Simulation summary

According to GGA-PBE, Ga2AlP2Sb [P3m1] has a V/N of 23.9 Å³/atom.

According to rigid-ion Morse (force field), GeZr2O6 [C222] has a V/N of 23.8 Å³/atom.

At the rev-vdW-DF2 level, WMoTe4 [P-3m1] shows a V/N of 25.4 Å³/atom.

At the rSCAN level, rock-salt MgSe [Fm-3m] shows a V/N of 20.3 Å³/atom.

According to GGA-PBEsol, FeAuNi2 [Pmma] has a V/N of 12.4 Å³/atom.

According to DFT-LDA, NbWS4 [P-6m2] ((0001) plane strained biaxially by -0.5%) has a V/N of 17.4 Å³/atom.

At the GGA-PBEsol level, V4GeSn3 [P2/m] shows a V/N of 19.0 Å³/atom.

At the LAK level, Ag3In3Pb2 [Pmm2] (at 4 GPa) shows a V/N of 24.8 Å³/atom.